Calculated properties

hexagonal VNi3(10-10) slab in P6_3/mmc, no. 194, t_film = 8.5 Å | GGA-PBEsol | surface energy: 2.66 J/m2
orthorhombic Ag2AsSe3(010) slab in Imm2, no. 44, t_film = 12.0 Å | PET-MAD-S 1.6 (machine-learned potential) | surface energy: 0.19 J/m2
hexagonal NbPtGe(11-20) slab in P-6m2, no. 187, t_film = 6.5 Å | MS-PBEl (remark: doubtful: it includes the strain energy of another functional's geometry) | surface energy: 1.73 J/m2
Pd2Se3 in R-3c, (0001) surface, 5.5 Å film | r²SCAN | surface energy: 0.58 J/m2
tetragonal CuIn5(100) slab in I4/mcm, no. 140, t_film = 7.0 Å | PET-OMat-S (machine-learned potential) | surface energy: 0.38 J/m2
monoclinic Ta2SnO6(110) slab in C2/m, no. 12, t_film = 7.1 Å | r²SCAN+rVV10 (remark: doubtful: it includes the strain energy of another functional's geometry) | surface energy: 0.70 J/m2
orthorhombic Co4PdNi(110) slab in Amm2, no. 38, t_film = 6.4 Å | HSE (remark: doubtful: it includes the strain energy of another functional's geometry) | surface energy: 1.28 J/m2
trigonal Pd2NiTe6(10-10) slab in P-31m, no. 162, t_film = 6.0 Å | r²SCAN+rVV10 | surface energy: 0.78 J/m2
Ti2W2C3 in C2/m, (110) surface, 8.7 Å film | GGA-PBEsol | surface energy: 3.29 J/m2
rhombohedral CoNi2Cu(11-20) slab in R-3m, no. 166, t_film = 6.2 Å | BEEF-vdW (remark: doubtful: it includes the strain energy of another functional's geometry) | surface energy: 2.08 J/m2
trigonal Zr2N(10-10) slab in P-3m1, no. 164, t_film = 11.3 Å | HSE (remark: doubtful: it includes the strain energy of another functional's geometry) | surface energy: 2.43 J/m2
Cs3Bi2Cl9 in P321, (10-11) surface, 10.8 Å film | HSE (remark: doubtful: it includes the strain energy of another functional's geometry) | surface energy: 0.08 J/m2
K2HgSnSe4 in I-42m, (100) surface, 12.0 Å film | PET-MAD-S 1.6+D3(BJ) (machine-learned potential) | surface energy: 0.35 J/m2
hexagonal MnNiSn(11-20) slab in P6_3/mmc, no. 194, t_film = 8.6 Å | GGA-PBEsol | surface energy: 1.40 J/m2
hexagonal Ga3Bi(0001) slab in P6_3/mmc, no. 194, t_film = 6.9 Å | PET-OMat-S (machine-learned potential) | surface energy: 0.32 J/m2
hexagonal Ca3InN3(0001) slab in P6_3/m, no. 176, t_film = 5.0 Å | PET-MAD-S 1.6 (machine-learned potential) | surface energy: 0.62 J/m2
cubic TiMn2Sb(110) slab in Fm-3m, no. 225, t_film = 4.2 Å | vdW-DF2 (remark: doubtful: it includes the strain energy of another functional's geometry) | surface energy: 0.68 J/m2
orthorhombic InGaAs2(010) slab in Pmc2_1, no. 26, t_film = 7.2 Å | r²SCAN+D3(BJ) | surface energy: 0.68 J/m2
ScNi2B2C in I4/mmm, (100) surface, 6.7 Å film | SevenNet-0 (machine-learned potential) | surface energy: 1.67 J/m2
MgLaY in I4mm, (100) surface, 5.6 Å film | r²SCAN | surface energy: 0.89 J/m2
CoAsTe in P213, (001) surface, 5.9 Å film | GGA-PBEsol | surface energy: 0.93 J/m2
Ga2AlN3 in C2221, (110) surface, 4.2 Å film | r²SCAN | surface energy: 3.65 J/m2
tetragonal TiV3(001) slab in P4/nmm, no. 129, t_film = 12.5 Å | r²SCAN | surface energy: 1.45 J/m2
cubic Zr3Al2O(001) slab in P4_132, no. 213, t_film = 5.5 Å | SevenNet-0 (machine-learned potential) | surface energy: 1.52 J/m2
trigonal PtSbSe(11-20) slab in P3m1, no. 156, t_film = 11.7 Å | r²SCAN+SOC (remark: doubtful: it includes the strain energy of another functional's geometry) | surface energy: 0.78 J/m2
hexagonal ZrCo6Si6(10-11) slab in P6/mmm, no. 191, t_film = 7.3 Å | r²SCAN (remark: doubtful: it includes the strain energy of another functional's geometry) | surface energy: 2.17 J/m2
Cr3Rh4 in C2/m, (001) surface, 11.6 Å film | HSE12 (remark: doubtful: it includes the strain energy of another functional's geometry) | surface energy: 2.31 J/m2
tetragonal VSnO4(100) slab in I4_1md, no. 109, t_film = 9.8 Å | HSE (remark: doubtful: it includes the strain energy of another functional's geometry) | surface energy: 0.78 J/m2
monoclinic HgPb2Br4(001) slab in C2/m, no. 12, t_film = 21.7 Å | PBEsol+D3 (remark: doubtful: it includes the strain energy of another functional's geometry) | surface energy: 0.30 J/m2
cubic KBaSb(110) slab in F-43m, no. 216, t_film = 11.5 Å | PET-MAD-S 1.6 (machine-learned potential) | surface energy: 0.39 J/m2
tetragonal SrGa6(101) slab in P4/nbm, no. 125, t_film = 11.9 Å | GGA-PBEsol (remark: doubtful: the cells may differ in a second way, such as a distortion that only some of them made, so their differences needn't come from the stated change) | surface energy: 0.76 J/m2
tetragonal yttrium tantalate (YTaO4) in I4_1md, no. 109, (110) face, t_film = 9.8 Å | LDA (remark: doubtful: it includes the strain energy of another functional's geometry) | surface energy: 1.11 J/m2